formula  space group  system  theory  result
Y0.35In0.65TaO4  P2/c  statistically disordered mixed crystal  HSE06 hybrid DFT  calculated band gap with spin-orbit coupling 5.40 eV; calculated least direct gap 5.66 eV
Mg0.233Zn0.767SiAs2  I-42d  random alloy  HSE06 hybrid DFT  calculated band gap with spin-orbit coupling 1.74 eV; calculated gap bowing -0.07 eV
Sr0.5Ca1.5SiO4  P21/c  statistically disordered mixed crystal  HSE06 hybrid DFT  calculated band gap with spin-orbit coupling 6.49 eV; calculated gap bowing 0.47 eV
1T-CS2Ta2  P-3m1  -  r2SCAN+rVV10  calculated band gap with spin-orbit coupling 0.00 eV
ZnTi0.5Ge0.5O3  R-3  statistically disordered mixed crystal  HSE06 hybrid DFT  calculated band gap with spin-orbit coupling 4.86 eV
MgSi0.375Ge0.625N2  Pna21  statistically disordered mixed crystal  HSE06 hybrid DFT  calculated band gap with spin-orbit coupling 4.75 eV; calculated least direct gap 4.76 eV; calculated gap bowing 0.33 eV
BaSi0.875Ge0.125O3  P212121  statistically disordered mixed crystal  HSE06 hybrid DFT  calculated band gap with spin-orbit coupling 6.16 eV; calculated least direct gap 6.34 eV; calculated gap bowing 1.02 eV
AgIn0.367Al0.633O2  R-3m  random alloy  HSE06 hybrid DFT  calculated band gap with spin-orbit coupling 2.32 eV; least direct gap at the points calculated 4.23 eV; calculated gap bowing 0.22 eV
NbPt2Se3  P21/m  -  r2SCAN+rVV10  calculated band gap with spin-orbit coupling 0.00 eV
Sc0.5Bi0.5VO4  I41/amd  random alloy  HSE06 hybrid DFT  calculated band gap with spin-orbit coupling 3.87 eV
LaLu0.25Sc0.75O3  Pnma  random alloy  HSE06 hybrid DFT  calculated band gap with spin-orbit coupling 5.62 eV; calculated gap bowing 0.62 eV; bowing with spin-orbit coupling 1.59 eV
MgTe0.375Se0.625  P63mc  statistically disordered mixed crystal  HSE06 hybrid DFT  calculated band gap with spin-orbit coupling 2.95 eV
CaRhSn  P4/nmm  -  r2SCAN+rVV10  calculated band gap with spin-orbit coupling 0.00 eV
In0.756Al0.244Sb  F-43m  random alloy  HSE06 hybrid DFT  calculated band gap with spin-orbit coupling 0.60 eV; calculated gap bowing 0.17 eV; bowing with spin-orbit coupling 0.10 eV
Cu0.9Ag0.1InTe2  I-42d  statistically disordered mixed crystal  HSE06 hybrid DFT  calculated band gap with spin-orbit coupling 0.83 eV; calculated gap bowing 0.13 eV
Cd0.636Mg0.364Se  P63mc  statistically disordered mixed crystal  HSE06 hybrid DFT  calculated band gap with spin-orbit coupling 2.14 eV; calculated gap bowing 0.41 eV